{"formula": "orthorhombic CdKF3", "sg": "Pnma", "case": "free holes", "xc": "r²SCAN + spin-orbit coupling", "Seebeck coefficient S at T = 900 K and doping concentration 1e+18 cm⁻³ [μV/K]": 804, "Seebeck coefficient S at T = 900 K and doping concentration 1e+19 cm⁻³ [μV/K]": 606, "Seebeck coefficient S at T = 900 K and doping concentration 1e+20 cm⁻³ [μV/K]": 407, "Seebeck coefficient S at T = 900 K and doping concentration 1e+21 cm⁻³ [μV/K]": 208}
{"formula": "Ge3SiO8", "sg": "P3221", "case": "free holes", "xc": "r²SCAN + spin-orbit coupling", "remark": "The holes are so heavy that they may hop rather than move in bands, which the calculation assumes", "Seebeck coefficient S at T = 900 K and doping concentration 1e+18 cm⁻³ [μV/K]": 907, "Seebeck coefficient S at T = 900 K and doping concentration 1e+19 cm⁻³ [μV/K]": 708, "Seebeck coefficient S at T = 900 K and doping concentration 1e+20 cm⁻³ [μV/K]": 510, "Seebeck coefficient S at T = 900 K and doping concentration 1e+21 cm⁻³ [μV/K]": 312}
{"formula": "LiBiO2 (lithium bismuth oxide)", "sg": "Ibam", "case": "n-type conduction", "xc": "HSE06 + spin-orbit coupling", "Seebeck coefficient S at T = 900 K and doping concentration 1e+18 cm⁻³ [μV/K]": -674, "Seebeck coefficient S at T = 900 K and doping concentration 1e+19 cm⁻³ [μV/K]": -476, "Seebeck coefficient S at T = 900 K and doping concentration 1e+20 cm⁻³ [μV/K]": -279, "Seebeck coefficient S at T = 900 K and doping concentration 1e+21 cm⁻³ [μV/K]": -94}
{"formula": "InSnSe3 (indium tin selenide)", "sg": "P-1", "case": "free holes", "xc": "r²SCAN + spin-orbit coupling", "remark": "The undoped crystal's own electrons and holes change the coefficient by 10 μV/K or more up to 10²¹ per cm³ at 300 K, up to 10²¹ at 600 K and up to 10²¹ at 900 K, and the second set's often at heavier doping and lower temperature too. Those values, of which some even have their sign reversed, hang on the overlap, and on giving electrons and holes the same relaxation time. r2SCAN can close a real gap. HSE06 gives these bands no gap", "Seebeck coefficient S at T = 900 K and doping concentration 1e+18 cm⁻³ [μV/K]": 1, "Seebeck coefficient S at T = 900 K and doping concentration 1e+19 cm⁻³ [μV/K]": 1, "Seebeck coefficient S at T = 900 K and doping concentration 1e+20 cm⁻³ [μV/K]": 1, "Seebeck coefficient S at T = 900 K and doping concentration 1e+21 cm⁻³ [μV/K]": -1}
{"formula": "AgMgF3 (silver magnesium fluoride)", "sg": "R-3c", "case": "n-type conduction", "xc": "r²SCAN + spin-orbit coupling", "Seebeck coefficient S at T = 900 K and doping concentration 1e+18 cm⁻³ [μV/K]": -544, "Seebeck coefficient S at T = 900 K and doping concentration 1e+19 cm⁻³ [μV/K]": -348, "Seebeck coefficient S at T = 900 K and doping concentration 1e+20 cm⁻³ [μV/K]": -164}
{"formula": "perovskite MgNaH3", "case": "n-type conduction", "xc": "r²SCAN + spin-orbit coupling", "Seebeck coefficient S at T = 900 K and doping concentration 1e+18 cm⁻³ [μV/K]": -662, "Seebeck coefficient S at T = 900 K and doping concentration 1e+19 cm⁻³ [μV/K]": -466, "Seebeck coefficient S at T = 900 K and doping concentration 1e+20 cm⁻³ [μV/K]": -281, "Seebeck coefficient S at T = 900 K and doping concentration 1e+21 cm⁻³ [μV/K]": -150}
{"formula": "tetragonal HfH2", "case": "free holes", "xc": "HSE06 + spin-orbit coupling", "Seebeck coefficient S at T = 900 K and doping concentration 1e+18 cm⁻³ [μV/K]": -17, "Seebeck coefficient S at T = 900 K and doping concentration 1e+19 cm⁻³ [μV/K]": -17, "Seebeck coefficient S at T = 900 K and doping concentration 1e+20 cm⁻³ [μV/K]": -17, "Seebeck coefficient S at T = 900 K and doping concentration 1e+21 cm⁻³ [μV/K]": -13}
{"formula": "BaAg2GeSe4", "sg": "I222", "case": "holes", "xc": "HSE06 + spin-orbit coupling", "Seebeck coefficient S at T = 900 K and doping concentration 1e+18 cm⁻³ [μV/K]": 499, "Seebeck coefficient S at T = 900 K and doping concentration 1e+19 cm⁻³ [μV/K]": 316, "Seebeck coefficient S at T = 900 K and doping concentration 1e+20 cm⁻³ [μV/K]": 140}
{"formula": "KVO2(SeO4)·3H2O", "sg": "P21", "case": "free holes", "xc": "r²SCAN + spin-orbit coupling", "remark": "The holes are so heavy that they may hop rather than move in bands, which the calculation assumes", "Seebeck coefficient S at T = 900 K and doping concentration 1e+18 cm⁻³ [μV/K]": 844, "Seebeck coefficient S at T = 900 K and doping concentration 1e+19 cm⁻³ [μV/K]": 646, "Seebeck coefficient S at T = 900 K and doping concentration 1e+20 cm⁻³ [μV/K]": 447, "Seebeck coefficient S at T = 900 K and doping concentration 1e+21 cm⁻³ [μV/K]": 250}
{"formula": "TlHoS2 (thallium holmium sulfide)", "sg": "R-3m", "case": "free holes", "xc": "DFT-HSE06", "Seebeck coefficient S at T = 900 K and doping concentration 1e+18 cm⁻³ [μV/K]": 516, "Seebeck coefficient S at T = 900 K and doping concentration 1e+19 cm⁻³ [μV/K]": 320, "Seebeck coefficient S at T = 900 K and doping concentration 1e+20 cm⁻³ [μV/K]": 144}
{"formula": "AlPO4", "sg": "P6222", "case": "holes", "xc": "r²SCAN + spin-orbit coupling", "remark": "The holes are so heavy that they may hop rather than move in bands, which the calculation assumes", "Seebeck coefficient S at T = 900 K and doping concentration 1e+18 cm⁻³ [μV/K]": 877, "Seebeck coefficient S at T = 900 K and doping concentration 1e+19 cm⁻³ [μV/K]": 679, "Seebeck coefficient S at T = 900 K and doping concentration 1e+20 cm⁻³ [μV/K]": 480, "Seebeck coefficient S at T = 900 K and doping concentration 1e+21 cm⁻³ [μV/K]": 281}
{"formula": "BiInTe3 (bismuth indium telluride)", "sg": "P21/m", "case": "n-type conduction", "xc": "r²SCAN + spin-orbit coupling", "remark": "The undoped crystal's own electrons and holes change the coefficient by 10 μV/K or more up to 10¹⁸ per cm³ at 300 K, up to 10¹⁹ at 600 K and up to 10²⁰ at 900 K, and the second set's often at heavier doping and lower temperature too. Those values hang on the gap, and on giving electrons and holes the same relaxation time. r2SCAN usually makes a gap too narrow. HSE06 gives these bands a gap of 0.24 eV", "Seebeck coefficient S at T = 900 K and doping concentration 1e+18 cm⁻³ [μV/K]": -54, "Seebeck coefficient S at T = 900 K and doping concentration 1e+19 cm⁻³ [μV/K]": -66, "Seebeck coefficient S at T = 900 K and doping concentration 1e+20 cm⁻³ [μV/K]": -110}